DFT results

crystal & space group & system & method & remark & result \\
\hline
Au & Fm-3m, cubic & vacancy-mediated jump of one Co solute atom into an adjacent vacant Au site, 2.92 Å hop along (0, 0.5, 0.5) in fractional coordinates & PBEsol + a wind-force scattering model & the same calculation in r2SCAN missed its lab check; rough, as its electronic state may switch along the path; the functionals differ widely & electron-wind parameter K = ρZ_wind for I ∥ jump vector, counted negative when the wind drives the atom along the electron flow -205 μΩ·cm \\
isolated neutral S–Au diatomic system & - & stationary S atom bombarded by Au at the stated lab energy, classical treatment, repulsive wall only, lowest state found & scalar-relativistic r2SCAN & not checked against measurements & nuclear stopping cross-section εn at an incident energy of 714 eV 699 eV Å²; nuclear stopping cross-section εn at an incident energy of 2143 eV 1340 eV Å²; nuclear stopping cross-section εn at an incident energy of 7144 eV 2440 eV Å²; nuclear stopping cross-section εn at an incident energy of 21431 eV 3730 eV Å² \\